Computed values

At the r²SCAN+U level, In$_3$VO$_6$ [Ia-3, cubic] shows a mass density of 6.56 g/cm3 and an energy relative to competing phases of 33 meV atom⁻¹.